Computed values

Formula	Space group	Case	Method	Result
LaAu2	-	(110) film, about 8 Å thick, with Cu for the outermost Au	GGA-PBEsol	average nearest-neighbor distance 2.722 angstrom; thickness d from the bottommost to the topmost atom 6.400 angstrom; distance from a substituted site to the nearest host atom in the film 2.533 angstrom
Rb2PdI6	I4/m	(101) surface, 12.7 Å film	HSE06 hybrid DFT	average nearest-neighbor distance 2.928 angstrom; film thickness (nucleus to nucleus) 9.868 angstrom; shortest interatomic contact 2.679 angstrom
Zn5TiHf4	P4/mmm, #123	(110) surface plane, 9.1 Å thick film	r2SCAN meta-GGA	average nearest-neighbor distance 2.786 angstrom; film thickness (nucleus to nucleus) 6.956 angstrom; shortest interatomic contact 2.669 angstrom
NiDySb2	P4/nmm, #129	(100) surface plane, 4.3 Å thick film	GGA-PBEsol	average nearest-neighbor distance 2.648 angstrom; film thickness (nucleus to nucleus) 3.149 angstrom; shortest interatomic contact 2.499 angstrom
RhRuHf2	P4/mmm, #123	(110) surface plane, 4.5 Å thick film	r2SCAN meta-GGA	average nearest-neighbor distance 2.628 angstrom; film thickness (nucleus to nucleus) 2.253 angstrom; shortest interatomic contact 2.619 angstrom
Sn2In6Mg	P-3m1, #164	(11-20) surface plane, 7.8 Å thick film	GGA-PBEsol	average nearest-neighbor distance 3.127 angstrom; film thickness (nucleus to nucleus) 5.404 angstrom; shortest interatomic contact 3.019 angstrom
InTi3	Pm-3m, #221	(111) surface plane, 7.1 Å thick film	r2SCAN meta-GGA	average nearest-neighbor distance 2.871 angstrom; film thickness (nucleus to nucleus) 5.146 angstrom; shortest interatomic contact 2.852 angstrom
Al4Ni3Ti	I4/mmm, #139	(100) surface plane, 3.9 Å thick film	r2SCAN meta-GGA	average nearest-neighbor distance 2.427 angstrom; film thickness (nucleus to nucleus) 2.825 angstrom; shortest interatomic contact 2.408 angstrom
Al2AuSc3	P4/mmm, #123	(110) surface plane, 7.2 Å thick film	r2SCAN meta-GGA	average nearest-neighbor distance 2.864 angstrom; film thickness (nucleus to nucleus) 5.087 angstrom; shortest interatomic contact 2.754 angstrom
TlPS3	Immm, #71	(110) surface plane, 5.1 Å thick film	HSE06 hybrid DFT	average nearest-neighbor distance 2.245 angstrom; film thickness (nucleus to nucleus) 2.498 angstrom; shortest interatomic contact 1.974 angstrom
GaZn2Rh	P6_3/mmc, #194	(0001) surface plane, 11.9 Å thick film	r2SCAN meta-GGA	average nearest-neighbor distance 2.495 angstrom; film thickness (nucleus to nucleus) 10.30 angstrom; shortest interatomic contact 2.415 angstrom
half-Heusler RuHfSb	-	(110) surface plane, 17.7 Å thick film	r2SCAN meta-GGA	average nearest-neighbor distance 2.651 angstrom; film thickness (nucleus to nucleus) 15.64 angstrom; shortest interatomic contact 2.518 angstrom
GaIn2As2Sb	I-4m2, #119	(100) surface plane, 6.4 Å thick film	r2SCAN meta-GGA	average nearest-neighbor distance 2.595 angstrom; film thickness (nucleus to nucleus) 5.184 angstrom; shortest interatomic contact 2.456 angstrom
LiSbO3	R-3c, #167	(11-20) surface plane, 10.4 Å thick film	HSE06 hybrid DFT	average nearest-neighbor distance 1.903 angstrom; film thickness (nucleus to nucleus) 9.890 angstrom; shortest interatomic contact 1.838 angstrom
GaZnTi	P-6m2, #187	(11-20) surface plane, 8.4 Å thick film	r2SCAN meta-GGA	average nearest-neighbor distance 2.570 angstrom; film thickness (nucleus to nucleus) 6.767 angstrom; shortest interatomic contact 2.386 angstrom
AlAg6	R-3, #148	(0001) surface plane, 9.3 Å thick film	r2SCAN meta-GGA	average nearest-neighbor distance 2.826 angstrom; film thickness (nucleus to nucleus) 7.110 angstrom; shortest interatomic contact 2.807 angstrom
ZrTiAs	I4/mmm	(100) surface, 7.5 Å film	r2SCAN meta-GGA	average nearest-neighbor distance 2.703 angstrom; film thickness (nucleus to nucleus) 5.893 angstrom; shortest interatomic contact 2.666 angstrom
InTlF3	I4/mmm, #139	(100) surface plane, 8.6 Å thick film	r2SCAN meta-GGA	average nearest-neighbor distance 2.227 angstrom; film thickness (nucleus to nucleus) 6.914 angstrom; shortest interatomic contact 2.012 angstrom
LaYNi4Sn2	P-6m2	(11-20) surface, 4.3 Å film	r2SCAN meta-GGA	average nearest-neighbor distance 2.455 angstrom; film thickness (nucleus to nucleus) 2.666 angstrom; shortest interatomic contact 2.371 angstrom
Cu3Ag7	P4/mmm, #123	(101) surface plane, 8.4 Å thick film	r2SCAN meta-GGA	average nearest-neighbor distance 2.665 angstrom; film thickness (nucleus to nucleus) 7.619 angstrom; shortest interatomic contact 2.416 angstrom
Sb4SSeTe4	Cm, #8	two-dimensional crystal, 2-layer stack	r2SCAN+D3(BJ)	average nearest-neighbor distance 2.873 angstrom; thickness d from the bottommost to the topmost atom 17.39 angstrom; average interlayer spacing 10.08 angstrom
CuNi3Fe2	P4/mmm, #123	(110) surface plane, 5.3 Å thick film	r2SCAN meta-GGA	average nearest-neighbor distance 2.453 angstrom; film thickness (nucleus to nucleus) 3.539 angstrom; shortest interatomic contact 2.437 angstrom
Al4Sc5La	P4/mmm, #123	(101) surface plane, 13.2 Å thick film	r2SCAN meta-GGA	average nearest-neighbor distance 2.934 angstrom; film thickness (nucleus to nucleus) 12.13 angstrom; shortest interatomic contact 2.827 angstrom
Cu2BeI4	I-42m, #121	(101) surface plane, 21.0 Å thick film	HSE06 hybrid DFT	average nearest-neighbor distance 2.468 angstrom; film thickness (nucleus to nucleus) 20.09 angstrom; shortest interatomic contact 2.370 angstrom
Pd3Mo	R-3m, #166	(11-20) surface plane, 5.5 Å thick film	r2SCAN meta-GGA	average nearest-neighbor distance 2.594 angstrom; film thickness (nucleus to nucleus) 4.044 angstrom; shortest interatomic contact 2.426 angstrom
ZrY2P3	I4/mmm, #139	(100) surface plane, 9.7 Å thick film	r2SCAN meta-GGA	average nearest-neighbor distance 2.673 angstrom; film thickness (nucleus to nucleus) 8.077 angstrom; shortest interatomic contact 2.549 angstrom
CaRbCsCl4	-	(100)-oriented film, about 8 Å thick, with strontium in place of the outermost calcium	GGA-PBEsol	average nearest-neighbor distance 2.886 angstrom; thickness d from the bottommost to the topmost atom 7.329 angstrom; distance from a substituted site to the nearest host atom in the film 2.779 angstrom
GaIn3Se4	Pm, #6	two-dimensional crystal, 2-layer stack	r2SCAN+D3(BJ)	average nearest-neighbor distance 2.571 angstrom; thickness d from the bottommost to the topmost atom 13.66 angstrom; average interlayer spacing 8.351 angstrom
V4N3	I4/mmm, #139	(100) surface plane, 8.1 Å thick film	r2SCAN meta-GGA	average nearest-neighbor distance 1.955 angstrom; film thickness (nucleus to nucleus) 6.480 angstrom; shortest interatomic contact 1.891 angstrom
Al3Nb2	C2/m, #12	(100) surface plane, 10.4 Å thick film	r2SCAN meta-GGA	average nearest-neighbor distance 2.706 angstrom; film thickness (nucleus to nucleus) 9.337 angstrom; shortest interatomic contact 2.672 angstrom
MgAgSn	I4/mmm	(110) surface, 6.8 Å film	r2SCAN meta-GGA	average nearest-neighbor distance 2.861 angstrom; film thickness (nucleus to nucleus) 4.861 angstrom; shortest interatomic contact 2.788 angstrom
Co6BaAs4	I4/mmm, #139	(101) surface plane, 7.4 Å thick film	GGA-PBEsol	average nearest-neighbor distance 2.354 angstrom; film thickness (nucleus to nucleus) 6.945 angstrom; shortest interatomic contact 2.233 angstrom